TaWN2 (P31m) by LDA -> theoretical band gap 0.00 eV
CdHg3O4 (Pm), -1% biaxial strain in the (010) plane by PET-MAD-S 1.6+D3(BJ) (machine-learned potential) -> lowest optical phonon at the zone centre (negative if imaginary) 21.85 cm⁻¹
double perovskite LiLa2NbO6, (001) biaxial strain, ε = +0.5% by PBEsol (remark: without LO-TO splitting) -> top optical phonon 703 cm-1
Lu1 Mg1 N1 O1 (Pmma) by r²SCAN+D4 -> theoretical band gap 1.75 eV
La1 N1 (P63/mmc), lattice parameters set to YN values by LDA -> density of states within about 0.2 eV of the Fermi level 0.304 states/eV per atom, mean Fermi velocity 4.091 10⁵ m/s
Cu9 Li2 Pd1 (P-3m1) by LDA -> density of states within about 0.4 eV of the Fermi level 0.311 states/eV per atom
Ge1 O4 Zr1 (I41/a) by r²SCAN+D3(BJ)-ATM -> mean electronic relative permittivity 4.530, long-wavelength refractive index (mean over directions) 2.128, birefringence (extraordinary less ordinary index) -0.058
Cu2 Rb2 S1 Se1 (Amm2), lattice parameters set to Cs2Cu2SSe values by PBEsol -> static permittivity 10.7